Computed values

Within r²SCAN+rVV10, the reaction Ga(CH3)3(g) + H* → Ga(CH3)2* + CH4(g) (exchange with a surface group; the two bonds swap partners) at a surface Si atom on hydrogen-passivated silicon (110) surface (computational cell spanning 1.25 nm^2) is found to have a change in the supercell dipole moment along the outward surface normal from the pre-reaction surface to the TS of 0.25 e Å, a Hirshfeld partial charge of the reacting Si at the TS of 0.00 e, a Hirshfeld partial charge of the reacting H at the TS of 0.00 e, a Hirshfeld partial charge of the reacting Ga at the TS of 0.37 e, a Hirshfeld partial charge of the reacting C at the TS of -0.18 e and a change in outward dipole moment per cell from the pre-reaction to the post-reaction surface (any gaseous product removed) of 0.14 e Å.

The etch step (*Ge)(*GeH)(*Si)SiH + H2O2(g) → (*Ge)(*GeH)SiH(OH) + *Si(OH) (H2O2 breaking the Si-Si back bond) on (100) surface of Si0.5Ge0.5 in the 2×1 reconstruction with one H at each end of every dimer (Si site with initial bond lengths Si–H 1.49 Å, Si–Si 2.36 Å, Si–Ge 2.40 and 2.45 Å, cleavage of the 2.36 Å bond, 1.22 nm² surface cell) was studied in r²SCAN+rVV10 (remark: one random arrangement of the alloy), where its change in outward dipole moment per cell after the reaction step and removal of any gaseous product, relative to the surface before the step equals 0.16 e Å.

The etch step (*N)2(*NH)Hf(NH2) + HF(g) + H2O(g) → (*N)2(*NH)HfF + H2O(g) + NH3(g) (HF replacing NH2, with H2O as the proton's relay; Hf in place of the reacting Si atom; the site also has a dative bond to *NH) on β-Si3N4(0001) with 6.0 NH2 and 6.0 NH per nm² (1.50 nm² cell) was studied in r²SCAN+rVV10, where its change in outward dipole moment per cell after the reaction step and removal of any gaseous product, relative to the surface before the step equals -0.21 e Å.

The etch step (*O)2(*S)SiF + HCl(g) → (*O)2SiClF + *SH (HCl breaking the Si-S back bond; S in place of one of the site's O neighbours) on α-cristobalite SiO2(101) with 4.9 single silanols per nm² (1.63 nm² cell) was studied in r²SCAN+rVV10, where its dipole change Δμ per cell along the outward surface normal (adsorbed-product state minus starting surface) equals 0.04 e Å.

The etch step (*Ge)GeF3 + HF(g) → *GeH + GeF4(g) (HF breaking the last Ge-Ge back bond; once the site has reacted with 2 HF) on H-terminated Ge(111) (one H per surface Ge atom) (lateral cell size: 1.25 nm²) was studied in r²SCAN+rVV10 (remark: may include the relief of strain in an etched pit; other bonds change too; the product probably lies well above its usual form), where its change in outward dipole moment per cell after the reaction step and removal of any gaseous product, relative to the surface before the step equals 0.56 e Å.

The etch step *AlF + HCl(g) → *AlF-Cl + H (on 1 O) (HCl splitting its H-Cl bond) on amorphous Al2O3 with 7.2 F per nm² (at a site with one Al that starts bonded to F at 1.78, O at 1.80, O at 1.88, O at 1.88 and O at 1.88 Å, 1.11 nm² cell) was studied in r²SCAN+rVV10 (remark: a surface atom is also pulled from its site; one patch of a glass that a learned potential made; one site of one small amorphous model; the surface is metastable, as it has a lower form), where its dipole change Δμ per cell along the outward surface normal (adsorbed-product state minus starting surface) equals -0.09 e Å.

Within r²SCAN+rVV10, the etch step (*Cl)2(*N)GaCl → the surface without it + GaCl3(g) (GaCl3 leaving; once the site has reacted with 3 Cl2) on bare GaN(10-10) (0.99 nm² cell) is found to have a change in outward dipole moment per cell after the reaction step and removal of any gaseous product, relative to the surface before the step of 0.34 e Å.